L12 Ni3Fe (space group Pm-3m), Zr substituting for Fe, 1 in 8 by r2SCAN => DOS within ~0.4 eV of EF 0.573 states/eV per atom, spin polarization near EF -54.32 %, total spin magnetic moment of the cell 37.74 μB, maximum local spin moment 3.298 μB